| Compound | Symmetry | Method | net magnetization [Bohr magnetons per atom] |
|---|---|---|---|
| Pd2As | #36 | r²SCAN | 0.00 |